Calculated properties

| crystal | space group | system | theory | remark | surface energy [J/m2] |
|---|---|---|---|---|---|
| Ca5PdAu4(1 1 0) surface | P4/mmm | 10.0 Å film | LDA | doubtful: it includes the strain energy of another functional's geometry | 1.0 |
| BaMgSnAs2(1 0 0) surface | Cmc2_1 | 4.5 Å film | r2SCAN | doubtful: it includes the strain energy of another functional's geometry | 0.5 |
| AuCuSeS3(0 0 1) surface | P2_1/m | 7.6 Å film | r2SCAN+rVV10 | - | 0.4 |
| AgCuAl2Se4 | I-42m | (100) surface, 11.2 Å film | MS0 | doubtful: it includes the strain energy of another functional's geometry | 0.9 |
| TaPt5(1 1 0) surface | C2/m | 14.1 Å film | r2SCAN | - | 2.3 |
| Zr3GaN(1 1 0) surface | Cmcm | 12.9 Å film | PBEsol | - | 2.3 |
| AlB2-type tantalum diboride(11-20) surface | - | 6.2 Å film | LDA | doubtful: it includes the strain energy of another functional's geometry | 3.0 |
| Pb3Sn2S4Se(1 0 0) surface | I4mm | 8.3 Å film | HSE06 | - | 0.1 |
| CrCo3 | Pm-3m | (111) surface, 4.0 Å film | PBEsol | doubtful | 2.7 |
| InGaAl2N4(0 1 0) surface | C2/m | 4.5 Å film | r2SCAN | - | 2.6 |
| CoNi(0 1 0) surface | Pnma | 7.9 Å film | EAM (force field) | - | 1.9 |
| Y3Ir2AgIn3 | P-62m | (10-10) surface, 6.6 Å film | r2SCAN | - | 1.4 |